{"formula": "surface reaction CH3OH_ads → CH3_ads + OH_ads on Ir(111) with an O precoverage of 9.7 × 10¹⁴ atoms/cm²", "case": "lateral cell area: 1.03 nm²", "xc": "rev-vdW-DF2", "remark": "not checked against measurements; the layer rearranges into a higher form than its reference, and a lower one may exist; the search may have missed a lower arrangement of the layer", "reaction energy with each species adsorbed separately [eV]": 0.69}
{"formula": "(2×1)-reconstructed diamond(100) surface, each dimer carbon bonded to a single H", "case": "etch step (*C)2(*CH)CH + NF2(g) → (*C)2(*CH)C• + NHF2(g) (NF2• taking H), 1.01 nm² slab model", "xc": "r2SCAN+rVV10", "remark": "not checked against measurements; the product is barely a minimum", "relative energy of the adsorbed product state (separated reactants = 0) [eV]": 0.82, "desorption energy E_des of the volatile product [eV]": 0.50}
{"formula": "the reaction RuO(OH)* → RuO* + OH* on Al/Ru-terminated RuAl(110)", "xc": "r2SCAN+rVV10//rev-vdW-DF2", "remark": "this method puts whole depositions too far uphill; the slab's lower magnetic state isn't used", "reaction energy with each species adsorbed separately [eV]": 0.33}
{"formula": "clean Si(111)-(2×2) with adatoms", "case": "reaction PH2C(CH3)3(g) → PHC(CH3)3* + H* (dissociative adsorption; PHC(CH3)3 goes to the Si rest atom and H to the Si adatom) at an adatom and the nearest rest atom (bare Si and bare Si), lateral cell area of 1.54 nm²", "xc": "HSE06-D3(BJ)//r2SCAN+rVV10", "remark": "not checked against measurements", "overall reaction energy, from the separated reactants to the product [eV]": -2.35}
{"formula": "decomposition of surface-bound OCFO to surface-bound CO2 and fluorine adatom on Cu(111)", "xc": "optB88-vdW//rev-vdW-DF2", "remark": "not checked against measurements", "reaction energy with each species adsorbed separately [eV]": -0.19}
{"formula": "otherwise bare AlSb(110)", "case": "reaction H* + H* → H2(g) (recombinative desorption) at two bonded surface atoms (Al-H and Sb-H), lateral cell area of 1.61 nm²", "xc": "ωB97M-V//r2SCAN+rVV10", "remark": "not checked against measurements", "ΔE_rxn (separated products) [eV]": 0.19, "reaction energy, final state = products on the surface before desorption [eV]": 0.05, "energy of desorption of the gaseous product [eV]": 0.14}
{"formula": "AlH(CH3)2* → Al(CH3)2* + H* on Al/Ir-terminated IrAl(110) with 7.8 preadsorbed CH3 per nm²", "case": "lateral cell area: 1.02 nm²", "xc": "optB88-vdW//rev-vdW-DF2", "remark": "this method puts whole depositions too far uphill; an adsorbed state may be short-lived", "reaction energy with each species adsorbed separately [eV]": -0.27}
{"formula": "Si4O5N2 in non-crystalline form", "case": "reaction Si-O + H2 → Si-H + H-O of one molecule with one Si-O bond, attack at the Si of one SiO2N2 unit, 1.65 Å bond taken as typical, leaving O shared by 2 Si with a bridging angle of 139°", "xc": "r2SCAN on r2SCAN+rVV10 geometries", "remark": "the same calculation in r2SCAN+rVV10 missed its lab check on reaction energies; a learned potential made the glass", "ΔE_rxn (vs. free molecule + empty glass, negative = favourable) [eV]": 2.11}
{"formula": "adsorbate-free GaSb(110)", "case": "etch step (*F)2GaF2 → the surface without it + GaF3(g) (GaF3 leaving; once the site has reacted with 3 F2), A = 1.58 nm² per surface cell", "xc": "rev-vdW-DF2//r2SCAN+rVV10", "remark": "not checked against measurements; other bonds change too", "reaction energy including product desorption [eV]": 1.57}
{"formula": "the reaction C2H6* → 2 CH3* on W(110)", "xc": "RPBE//rev-vdW-DF2", "remark": "not checked against measurements", "reaction energy with each species adsorbed separately [eV]": -0.48}
{"formula": "reaction Ni(PF3)* → Ni* + PF3* on Ni-terminated δ-Ni2Si(100) (axes b < a < c) precovered with 15.3 Si per nm²", "case": "lateral cell area: 1.05 nm²", "xc": "RPBE//rev-vdW-DF2", "remark": "this method puts whole depositions too far uphill", "reaction energy with each species adsorbed separately [eV]": 0.87}
{"formula": "BPSG with an atomic ratio B:P:Si = 3:2:14 (modeled as Si28B6P4O75)", "case": "reaction P-O + HBr → P-Br + H-O of one molecule with one P-O bond, at a single typical bond 1.56 Å long, where the attacked phosphorus has 4 P–O bonds and the leaving oxygen has 1 O–P and 1 O–Si bonds 138° apart", "xc": "r2SCAN on r2SCAN+rVV10 geometries", "remark": "the same calculation in r2SCAN+rVV10 missed its lab check on reaction energies; the glass is a bond-switching model", "ΔE_rxn (vs. free molecule + empty glass, negative = favourable) [eV]": 1.04}
{"formula": "decomposition of adsorbed SiHF2 to adsorbed SiHF and adsorbed F on silicon-terminated HfSi(210) (indexed with b < c < a)", "xc": "r2SCAN+rVV10//rev-vdW-DF2", "remark": "not checked against measurements", "reaction energy with each species adsorbed separately [eV]": -0.19}
{"formula": "reaction ZrI4* + Al* → ZrI3* + AlI* on Al-terminated D023-ZrAl3(110)", "xc": "optB88-vdW//rev-vdW-DF2", "remark": "this method puts whole depositions too far uphill", "reaction energy with each species adsorbed separately [eV]": 0.48}
{"formula": "hydroxylated m-ZrO2(-111) (4.5 bridging OH nm⁻²)", "case": "reaction O-H* + Sn(NMe2)4 → O-Sn(NMe2)3* + HNMe2 (first ligand exchange), lateral cell size 1.33 nm²", "xc": "HSE06-D3(BJ)//r2SCAN+rVV10", "remark": "not checked against measurements", "E_rxn (non-interacting reactants to non-interacting products) [eV]": -2.09, "reaction energy from separated reactants to separated products at the most favorable site found [eV]": -2.98, "relative energy of the adsorbed product state before desorption (separated reactants = 0) [eV]": -2.49, "volatile by-product desorption energy [eV]": 0.41}
{"formula": "amorphous SiO2 with 1.4 free OH per nm²", "case": "etch step (*O)2SiF2 + HF(g) → (*O)SiF3 + *OH (HF breaking the Si-O back bond, with a neighbouring group of the surface as the proton's relay; once the site has reacted with 1 HF), at the Si that starts bonded to F at 1.58, F at 1.58, O at 1.59 and O at 1.61 Å, whose 1.61 Å bond breaks, 1.45 nm² cell", "xc": "HSE06-D3(BJ)//r2SCAN+rVV10", "remark": "not checked against measurements; one patch of a glass that a learned potential made; one site of one small amorphous model; other bonds change too; the surface is metastable, as it has a lower form", "energy of the product state with respect to the non-interacting reactants [eV]": -0.83}
{"formula": "the reaction CH3CHCH2* → CH2CHCH2* + H* on Al/Cu-terminated θ-CuAl2(101)", "xc": "r2SCAN+rVV10//rev-vdW-DF2", "remark": "not checked against measurements; the surface itself rearranges", "reaction energy with each species adsorbed separately [eV]": -0.22}
{"formula": "H2O* + Br* → HBr* + OH* step on the (110) facet of tetragonal-phase MoSi2 with Mo/Si termination", "xc": "rev-vdW-DF2", "remark": "not checked against measurements", "reaction energy with each species adsorbed separately [eV]": 0.87}
{"formula": "the reaction Ni(PF3)4* → Ni(PF3)3* + PF3* on Al-terminated Ni2Al3(10-11)", "xc": "r2SCAN+rVV10//rev-vdW-DF2", "remark": "this method puts whole depositions too far uphill; an adsorbate has partly split", "reaction energy with each species adsorbed separately [eV]": -2.32}
{"formula": "otherwise clean Si(001)-2×1, with its top layer of Ge", "case": "reaction GeCl3* → GeCl2* + Cl* (decomposition of an adsorbed fragment; the group's Cl moves to a surface Ge atom that is two bonds from its site, and its Ge atom bonds to a surface Ge atom that is two bonds from its site) at the two atoms of one dimer (Ge-GeCl3 and Ge-Cl), 2.36 nm² cell", "xc": "HSE06-D3(BJ)//r2SCAN+rVV10", "remark": "not checked against measurements; a state with two lone dangling bonds may have a lower, spin-polarized form", "energy change of the reaction [eV]": -0.12}
{"formula": "GaN(0001) (0.75 ML OH + 0.25 ML H2O, occupying all Ga top sites)", "case": "etch step *Ga + *OH + HF(g) + HF(g) → *Ga-F + HF(g) + H2O(g) (HF turning OH into H2O, with a second HF as the proton's relay), A = 1.05 nm² per surface cell", "xc": "r2SCAN+rVV10", "remark": "not checked against measurements; the polar slab has an unscreened field; the surface is metastable, as it has a lower form", "energy of the separated products relative to the separated reactants [eV]": -0.29, "reaction energy from the separated reactants to the separated products, at the best site found [eV]": -0.35, "reaction energy with products still adsorbed, relative to the separated reactants [eV]": -1.39, "E_des,total (both gaseous products) [eV]": 1.09}
{"formula": "InGaZnO4 in non-crystalline form", "case": "reaction Zn-O + NH3 → Zn-NH2 + H-O of one molecule with one Zn-O bond, for one 1.97 Å bond taken as typical, with O (coordinated to 1 Zn and 3 In, at 92°, 115° and 139° to the bond) displaced from the attacked Zn (5-fold coordinated by O)", "xc": "r2SCAN on r2SCAN+rVV10 geometries", "remark": "the same calculation in r2SCAN+rVV10 missed its lab check on reaction energies; a learned potential made the glass; other bonds change too; the search is unsure in glasses with a metal; the attacked bond doesn't fully break", "ΔE_rxn (vs. free molecule + empty glass, negative = favourable) [eV]": 1.78}
{"formula": "otherwise bare AlN(10-10)", "case": "reaction Mg(C5H5)2(g) + NH2* → NH(MgC5H5)* + C5H6(g) (exchange with a surface group; the two bonds swap partners) at a surface Al atom, neighbouring N site occupied by H, cell area 1.23 nm²", "xc": "HSE06-D3(BJ)//r2SCAN+rVV10", "remark": "not checked against measurements", "reaction energy with both reactants and products at infinite separation [eV]": 0.52, "energy change from separated reactants to products still adsorbed on the surface [eV]": -0.86, "energy of desorption of the gaseous product [eV]": 1.38}
{"formula": "the reaction HCOOH* → CHOH* + O* on Mo(110) precovered with 1.7 C6H6 per nm²", "case": "1.75 nm² cell", "xc": "rev-vdW-DF2", "remark": "not checked against measurements", "reaction energy with each species adsorbed separately [eV]": -1.07}
{"formula": "Langmuir–Hinshelwood step N2H4* + F* → NH2NH* + HF* on the (111) surface of Rh precovered with 9.9 F per nm²", "case": "lateral cell area: 1.01 nm²", "xc": "optB88-vdW//rev-vdW-DF2", "remark": "not checked against measurements; an adsorbed state may be short-lived", "reaction energy with each species adsorbed separately [eV]": -0.08}
{"formula": "β-Si3N4(0001) with respective NH2 and NH surface densities of 6.0 and 6.0 nm⁻²", "case": "reaction N-Zr(NMe2)3* + NH3 + NH3 → N-Zr(NH2)(NMe2)2* + HNMe2 + NH3 (co-reactant's ligand exchange; following N-H* + Zr(NMe2)4 → N-Zr(NMe2)3* + HNMe2; the grafted Zr is bonded to one NH and one NH2 of the surface), lateral cell size 1.50 nm²", "xc": "rev-vdW-DF2//r2SCAN+rVV10", "remark": "not checked against measurements", "E_rxn (non-interacting reactants to non-interacting products) [eV]": 0.21, "reaction energy from separated reactants to separated products at the most favorable site found [eV]": -0.02, "relative energy of the adsorbed product state before desorption (separated reactants = 0) [eV]": -0.61, "desorption energy of both products into the gas phase [eV]": 0.82}
{"formula": "the reaction SiH3CH3* → CH3* + SiH3* on Si-terminated CoSi2(111) precovered with 16.1 Si per nm²", "case": "1.12 nm² cell", "xc": "rev-vdW-DF2", "remark": "not checked against measurements", "reaction energy with each species adsorbed separately [eV]": -1.00}
{"formula": "dissociation of adsorbed SiF4 into SiF3* and F* on Si-terminated Mo5Si3(110)", "xc": "RPBE//rev-vdW-DF2", "remark": "not checked against measurements", "reaction energy with each species adsorbed separately [eV]": -0.09}
{"formula": "La2O3 in non-crystalline form", "case": "reaction La-O + CH3OH → La-OCH3 + H-O of one molecule with one La-O bond, at one representative 2.48 Å La–O bond, attacked La coordinated by 7 O, leaving O by 4 La at 93°, 98° and 103° to that bond", "xc": "r2SCAN+rVV10", "remark": "this method missed its lab check on reaction energies; a learned potential made the glass; other bonds change too; the search is unsure in glasses with a metal; the molecule falls apart with no barrier; the attacked bond doesn't fully break", "ΔE_rxn (vs. free molecule + empty glass, negative = favourable) [eV]": 0.19}
{"formula": "reaction SiI* + H* → HI* + Si* on Si-terminated TaSi2(10-12) precovered with 7.9 Si per nm²", "case": "lateral cell area: 1.53 nm²", "xc": "optB88-vdW//rev-vdW-DF2", "remark": "not checked against measurements; the surface itself rearranges", "reaction energy with each species adsorbed separately [eV]": 1.06}
{"formula": "the reaction N2H4* → NH2NH* + H* on Ru(10-15) precovered with 1.8 acac per nm²", "case": "1.69 nm² cell, acac: acetylacetonate", "xc": "rev-vdW-DF2", "remark": "not checked against measurements", "reaction energy with each species adsorbed separately [eV]": -0.15}
{"formula": "hydroxylated α-Al2O3(0001) with 15.3 bridging OH/nm²", "case": "reaction O-H* + O-SiH2(NHtBu)* → (O)2SiH2* + tBuNH2 (later ligand exchange; following O-H* + SiH2(NHtBu)2 → O-SiH2(NHtBu)* + tBuNH2; the grafted Si is bonded to one O of the surface), lateral cell area of 1.37 nm²", "xc": "r2SCAN+rVV10", "remark": "not checked against measurements", "reaction energy to separated products at the most favorable site found [eV]": 0.46}